Calculated properties

Task: estimate the HSE06 ΔSCF on r2SCAN+rVV10 geometries result for a C atom (bonded to 2 O, and to O and Hf of the surface) of intact adsorbed CO2 on clean (-111)-oriented monoclinic HfO2 surface (coverage 0.76 × 10¹⁴ cm⁻²) (remark: not checked against measurements; less sure, as electrons probably drifted into a level that the hole pulls down).
Answer: C 1s core-level shift with respect to C bound to 2 O atoms in gaseous CO2 -2.80 eV